orthorhombic Au$_5$Pt [Cmmm] by r2SCAN → D(E$_F$) 0.29 per eV per atom
orthorhombic PdY$_3$Se$_2$ [Fddd] by r2SCAN → Fermi-level DOS projected onto Y 4d orbitals (per eV per Y atom) 0.76, Fermi-level DOS projected onto Pd 4d orbitals (per eV per Pd atom) 0.15, Fermi-level DOS projected onto Se 4p orbitals (per eV per Se atom) 0.067
tetragonal PrNaO$_2$ [I4$_1$/amd] by HSE06 (remark: 4f levels left out) → calculated band gap 4.74 eV
monoclinic ZnPt$_3$Ni$_4$ [C2] by r2SCAN → μ_0M_s 0.41 T, spin polarization P at the Fermi energy -67 %